compound & case & functional & remark & ⁹¹Zr anisotropic hyperfine coupling constant b (A∥ = a + 2b) [MHz] \\
\hline
m-zirconium oxide & Hf_{Zr}-Mg_{Zr} complex, charge -1, spin 1/2, about C1 symmetry, nucleus: Zr with 7 O at 2.05 to 2.26 Å, 4.73 Å from the atom with the most spin & r²SCAN on HSE06 geometries & this charge is never the stable one; the isotropic part lacks core polarization; in a test radical the isotropic part was over 25% off the all-electron value & -0.96 \\